Calculations on a sulfur substitutional on oxygen in magnesia (Fm-3m) (charge +1, spin 1/2, about D2h symmetry, nucleus: S with 6 Mg at 2.31 to 2.33 Å, part of the defect and with the most spin) with DFT-HSE06 (remark: the isotropic part lacks core polarization) yield a ³³S principal hyperfine coupling constant of smallest magnitude of -49.7 MHz, a ³³S A-tensor eigenvalue with the middle absolute value of -50.1 MHz and a largest-magnitude principal component of A(³³S) of 117 MHz.
Calculations on a boron substitutional on aluminum paired with a sulfur substitutional on nitrogen in wurtzite aluminum nitride (charge 0, spin 1/2, about Cs symmetry, nucleus: S with 3 Al at 2.18 to 2.21 Å, part of the defect, 2.52 Å from the atom with the most spin) with DFT-HSE06 (remark: this charge is never the stable one; the isotropic part lacks core polarization) yield a ³³S principal hyperfine coupling constant of smallest magnitude of 0.41 MHz, a ³³S A-tensor eigenvalue with the middle absolute value of 0.61 MHz and a largest-magnitude principal component of A(³³S) of 1.19 MHz.